Calculated properties

1. A-site-ordered perovskite SrCu$_{3}$Ti$_{4}$O$_{12}$: r2SCAN+U mean atoms-in-molecules (AIM) basin volume for Sr 13.7 Å³, mean atoms-in-molecules (AIM) basin volume for Cu 9.6 Å³, mean atoms-in-molecules (AIM) basin volume for Ti 6.8 Å³, mean atoms-in-molecules (AIM) basin volume for O 11.3 Å³
2. Au$_{4}$Zn$_{3}$Al (I4/mmm): r2SCAN mean atoms-in-molecules (AIM) basin volume for Au 21.2 Å³, mean atoms-in-molecules (AIM) basin volume for Zn 11.3 Å³, mean atoms-in-molecules (AIM) basin volume for Al 6.9 Å³
3. BaLaMg$_{17}$ (R3m): r2SCAN mean atoms-in-molecules (AIM) basin volume for Ba 31.6 Å³, mean atoms-in-molecules (AIM) basin volume for La 31.5 Å³, mean atoms-in-molecules (AIM) basin volume for Mg 22.1 Å³
4. NaRa$_{4}$Sb$_{3}$O$_{12}$ (Im-3m): r2SCAN mean atoms-in-molecules (AIM) basin volume for Na 7.4 Å³, mean atoms-in-molecules (AIM) basin volume for Ra 24.8 Å³, mean atoms-in-molecules (AIM) basin volume for Sb 9.3 Å³, mean atoms-in-molecules (AIM) basin volume for O 13.7 Å³
5. SrNi$_{2}$Ga$_{9}$ (P6/mmm): r2SCAN mean atoms-in-molecules (AIM) basin volume for Sr 20.5 Å³, mean atoms-in-molecules (AIM) basin volume for Ni 13.6 Å³, mean atoms-in-molecules (AIM) basin volume for Ga 18.1 Å³
6. Cs$_{3}$RhH$_{6}$ (Fm-3m): r2SCAN mean atoms-in-molecules (AIM) basin volume for Cs 36.2 Å³, mean atoms-in-molecules (AIM) basin volume for Rh 19.0 Å³, mean atoms-in-molecules (AIM) basin volume for H 10.2 Å³
7. NbRhIn (P6$_{3}$/mmc): r2SCAN mean atoms-in-molecules (AIM) basin volume for Nb 15.3 Å³, mean atoms-in-molecules (AIM) basin volume for Rh 19.2 Å³, mean atoms-in-molecules (AIM) basin volume for In 16.6 Å³
8. Cs$_{3}$Ce$_{2}$YSe$_{6}$ (C2/m): r2SCAN+rVV10 mean atoms-in-molecules (AIM) basin volume for Cs 38.1 Å³, mean atoms-in-molecules (AIM) basin volume for Ce 21.6 Å³, mean atoms-in-molecules (AIM) basin volume for Y 15.7 Å³, mean atoms-in-molecules (AIM) basin volume for Se 39.0 Å³
9. V$_{3}$Ru$_{5}$ (Cmmm): r2SCAN mean atoms-in-molecules (AIM) basin volume for V 9.1 Å³, mean atoms-in-molecules (AIM) basin volume for Ru 16.1 Å³
10. AgTaO$_{2}$(SeO$_{3}$) (Pbcm): r2SCAN mean atoms-in-molecules (AIM) basin volume for Ag 19.3 Å³, mean atoms-in-molecules (AIM) basin volume for Ta 9.2 Å³, mean atoms-in-molecules (AIM) basin volume for Se 15.1 Å³, mean atoms-in-molecules (AIM) basin volume for O 14.2 Å³
11. Sr$_{2}$ScRh$_{4}$As$_{3}$ (P-4m2): r2SCAN mean atoms-in-molecules (AIM) basin volume for Sr 17.3 Å³, mean atoms-in-molecules (AIM) basin volume for Sc 11.3 Å³, mean atoms-in-molecules (AIM) basin volume for Rh 20.8 Å³, mean atoms-in-molecules (AIM) basin volume for As 20.2 Å³
12. SiSeS (Cmmm): r2SCAN+rVV10 mean atoms-in-molecules (AIM) basin volume for Si 7.1 Å³, mean atoms-in-molecules (AIM) basin volume for Se 36.6 Å³, mean atoms-in-molecules (AIM) basin volume for S 30.5 Å³